Formula; Symmetry; System; Functional; Remark; Result
WGeSi; -; (100) slab, about 8 Å thick; PBEsol; -; E_vac − EF 4.93 eV
GaAl2N3; P-3m1; (11-20) surface, 4.4 Å film; PBEsol; -; surface energy σ 3.14 J m⁻²
FeMnSSe; Pmm2; -; vdW-DF-cx; doubtful: it includes the strain energy of another functional's geometry; heat of formation -0.37 eV per atom
L12 Fe3Pt(111) slab; -; 4.3 Å film; LDA; -; net magnetization 2.20 μB per atom